DFT results

When TaI5* → TaI4* + I* on the Si-terminated TaSi2(10-12) surface with 3.9 N(CH3)2/nm² preadsorbed (A = 1.53 nm²) is calculated with harmonic transition-state theory on r2SCAN+rVV10//rev-vdW-DF2 (remark: the same calculation in rev-vdW-DF2 missed its lab check on clean surfaces' barriers; an adsorbed state may be short-lived; it may split as it lands; the surface itself rearranges; may be too fast, as any rise to the separated fragments isn't counted), the log10 of the forward rate constant in s⁻¹ at 200 °C is 9.9, the log10 of the forward rate constant in s⁻¹ at 300 °C is 10.4 and the log10 of the forward rate constant in s⁻¹ at 400 °C is 10.7.
We ran harmonic transition-state theory on rev-vdW-DF2 on the reaction Co(iPr-amd)2* → Co(CH3CH(CH2)NC(CH3)NCH(CH3)CH3)(iPr-amd)* + H* on Co/Si-terminated CoSi(100) precovered with 2.6 CH3 per nm² (1.56 nm² cell, iPr-amd: N,N'-diisopropylacetamidinate) (remark: this method missed its lab check on clean surfaces' barriers; a bond is so stretched that an adsorbate may be little more than its pieces; may be too fast, as any rise to the separated fragments isn't counted) and found that its log10 of the forward rate constant in s⁻¹ at 200 °C is 3.7, its log10 of the forward rate constant in s⁻¹ at 300 °C is 5.4 and its log10 of the forward rate constant in s⁻¹ at 400 °C is 6.6.
When the reaction Mo(Cp)* + O* → Mo* + cyclo[CH(O)CHCHCHCH]* on Mo(110) is calculated with harmonic transition-state theory on rev-vdW-DF2 (remark: this method missed its lab check on barriers; an adsorbate's ring lies on the surface, and has nearly left its metal; the saddle has no imaginary mode on a rigid slab; the saddle is only one stage's, and another may be higher; a lower path, on which other bonds change too, may exist; the barrier may be far too high, as the path may not begin at the reactant's lowest pose; DFT didn't follow the whole path), the log10 of the forward rate constant in s⁻¹ at 200 °C, per site at unit coverages is -12.5, the log10 of the forward rate constant in s⁻¹ at 300 °C, per site at unit coverages is -8.2 and the log10 of the forward rate constant in s⁻¹ at 400 °C, per site at unit coverages is -5.2.
We ran harmonic transition-state theory on RPBE//rev-vdW-DF2 on Si3H8* → SiH3SiHSiH3* + H* on the Si-terminated NiSi2(111) surface with 7.8 CO/nm² preadsorbed (A = 1.15 nm²) (remark: the surface itself rearranges; the layer rearranges into a lower form than its reference; an adsorbed state may be short-lived; the layer has a lower arrangement that the search missed; counts from the reactant's rearranged layer; the top may be too high, as its layer is in a higher form than the reactant's; the layer is metastable; the reactant is unbound in this method, so this means little) and found that its log10 of the forward rate constant in s⁻¹ at 200 °C is -1.2, its log10 of the forward rate constant in s⁻¹ at 300 °C is 1.0 and its log10 of the forward rate constant in s⁻¹ at 400 °C is 2.6.